DFT results

Task: estimate the r2SCAN ΔSCF result for an O atom (neighbours Ga at 1.81 Å (which has 5 O), Ga at 1.84 Å (4 O), Zn at 2.06 Å (4 O)) in amorphous Ga-Zn-O with Ga:Zn = 1:1 (defect-free, quenched sample 3) (remark: not checked against measurements; a learned potential made the glass).
Answer: core-level O 1s binding-energy shift (relative to its element's mean in the defect-free film) -0.50 eV

Task: estimate the r2SCAN+rVV10 result for the reaction Ti-O + H2S → Ti-SH + H-O of one molecule with one Ti-O bond in TiO2 glass (at one 2.08 Å bond picked for a low transition state and for a low product, with the attacked Ti bonded to 5 O, and the leaving O to 2 Ti at an angle of 143° to the bond) (remark: a learned potential made the glass; other bonds change too; includes a lasting rearrangement of the glass).
Answer: zero-point correction to the energy of the molecule beside the bond before it reacts (relative to the free gas and the empty glass) 0.12 eV